VSiC2 (P3m1), (11-20) surface, 6.2 Å film / PBEsol / density of states within about 0.2 eV of the Fermi level: 0.455 states/eV per atom
RuB2, (100) film, about 7 Å thick, with Ir for the outermost Ru / PBEsol / density of states within about 0.2 eV of the Fermi level: 0.310 states/eV per atom